amorphous Al2O3 surface with an OH density of 7.2 nm⁻², reaction GeCl4 → GeCl3* + Cl*, cell footprint 1.11 nm², gas pressure set to 10 Pa; transition-state theory on r²SCAN+rVV10 (remark: this method missed its lab check on sticking probabilities; a lower path may exist; a product has no bond to the surface, and might desorb; includes a surface proton's move; one patch of a glass that a learned potential made; the product can fall back, so it assumes a further step that takes 1 s; the saddle may be that of another motion; the slab has a lower form; with estimated vibrations); log10 of the net rate per site in s⁻¹, ignoring competing reactions (150 °C): -0.9; log10 of the net rate per site in s⁻¹, ignoring competing reactions (250 °C): -3.1; log10 of the net rate per site in s⁻¹, ignoring competing reactions (350 °C): -4.8; log10 of the net rate per site in s⁻¹, ignoring competing reactions (450 °C): -6.0